Simulation summary

compound; space group; system; theory; result; lab value
2H-GeSi; -; at 2 GPa; HSE06 hybrid DFT; calculated energy band gap 0.93 eV; Si0.5Ge0.5 (alloy, amorphous): optical gap 1.45 eV (film, hydrogenated a-Si,Ge:H, about 50 at.% Ge, glow discharge, Tauc plot)
VCu3; P4/mmm; -; r2SCAN meta-GGA; atomic volume 11.9 Å3/atom; -
Sc6Al2O; Fm-3m; -; HSE06 hybrid DFT; calculated energy band gap 0.00 eV; -
Bi3SbTe6; Pm; -; DFT-LDA; atomic volume 32.4 Å3/atom; -